Q: What does r2SCAN meta-GGA give for MnCoPdNi (P42/mmc)?
A: The a is 3.752 Å and the length of lattice vector c is 7.270 Å.